DFT results

amorphous InGaZnO4 quenched at 270 K/ps, O atom (bonded to 2 In and 1 Ga; 3.24 Å from the defect) at an O vacancy (charge +2; the missing O was bonded to 1 In and 2 Ga; nearest metals Ga at 1.6 Å, Ga at 2.1 Å, In at 2.3 Å, In at 3.3 Å and Zn at 3.6 Å)
functional: HSE06 on r2SCAN geometries
remark: such values missed their lab check; a learned potential made the glass; includes a lasting rearrangement of the glass
¹⁷O C_Q: 5.96 MHz